Computed values

Cu$_2$ZnGeTe$_4$ (I$\bar{4}$), substitutional aluminum impurity at the zinc site (Al$_{Zn}$), in the growth environment that most promotes this defect by r2SCAN+rVV10 with HSE06 band edges (remark: further charges may be stable) -> defect formation energy at mid-gap 0.32 eV
gallium monoarsenide, platinum at an interstitial site (Pt$_{i}$), in the growth environment that most promotes this defect by r2SCAN with HSE06 band edges (remark: further charges may be stable) -> defect formation energy at mid-gap 2.77 eV
SrSc$_2$F$_8$ (C2/m), substitutional thulium impurity at the strontium site (Tm$_{Sr}$), in the growth environment that most promotes this defect by r2SCAN with HSE06 band edges (remark: further charges may be stable) -> defect formation energy at mid-gap -1.51 eV
scheelite calcium wolframate, hydrogen at an interstitial site (H$_{i}$), in the growth environment that most promotes this defect by r2SCAN with HSE06 band edges (remark: further charges may be stable) -> defect formation energy at mid-gap 1.04 eV
strontianite (strontium carbonate) (Pnma), hydrogen at an interstitial site (H$_{i}$), in the growth environment that most promotes this defect by r2SCAN with HSE06 band edges -> defect formation energy at mid-gap 2.07 eV
InSiS3 (C2/m), Cl on S's site, site 4i at 0.31 0 0.11, in the growth that favours it most by r2SCAN+rVV10 with HSE06 band edges (remark: further charges may be stable) -> defect formation energy at mid-gap 0.42 eV
La2MgPtO6 (P21/c), interstitial O, in the growth that favours it most by r2SCAN with HSE06 band edges (remark: further charges may be stable) -> defect formation energy at mid-gap 2.88 eV
Cd$_4$ZnS$_5$ (R3m), zinc antisite on the cadmium site (Zn$_{Cd}$), 3a site, fractional coordinates 0, 0, 0.2, growth limit where the defect forms most readily by r2SCAN with HSE06 band edges -> defect formation energy at mid-gap -0.02 eV